- C<sub>3</sub>H<sub>6</sub>BiN<sub>9</sub>O [P2<sub>1</sub>/c, monoclinic]: r2SCAN+rVV10 layer electron affinity 2.36 eV, layer thickness between outermost nuclei 11.86 Å, layer spacing in the crystal 12.71 Å, shortest contact between layers 2.44 Å
- Sn2TeSe6 [C2/m], Sn on Se's site, site 4i at 0.5 0 0.74, in the growth that favours it most: r2SCAN+rVV10 with HSE06 band edges (remark: further charges may be stable) formation energy with Fermi level at valence band top (charge +4) 0.86 eV, formation energy with Fermi level at valence band top (charge +3) 1.30 eV, formation energy with Fermi level at valence band top (charge +2) 1.50 eV, formation energy with Fermi level at valence band top (charge 0) 2.47 eV
- alpha-tellurium dioxide [P4<sub>1</sub>2<sub>1</sub>2, tetragonal], Li<sub>i</sub> center: r2SCAN with HSE06 band edges unpaired electrons (charge +1) 0.00, unpaired electrons (charge 0) 1
- AgGa<sub>0.233</sub>Rh<sub>0.767</sub>O<sub>2</sub> [R-3m, rhombohedral], random substitutional alloy: r²SCAN volume 13 Å³ per atom
- MgZn3Se4 [P-43m], Al on Mg's site: HSE transition level above valence band (+1/0) 2.61 eV, transition level below conduction band (+1/0) 0.03 eV
- Bi<sub>4</sub>P<sub>6</sub>Se<sub>18</sub> [P-1, triclinic], I<sub>Se</sub> center, site 2i at 0.39 0.83 0.93: r2SCAN+rVV10 with HSE06 band edges (remark: further charges may be stable) transition level above valence band (+1/-1) 1.40 eV, transition level below conduction band (+1/-1) 0.65 eV
- Y2Ti3Si4 [P21/c], (001) surface, ending in Y over 2 Si: r²SCAN work function 3.6 eV
- K6Si2O7 [P21/c], Al on Si's site: r2SCAN with HSE06 band edges (remark: further charges may be stable) unpaired electrons (charge 0) 1, unpaired electrons (charge -1) 0.00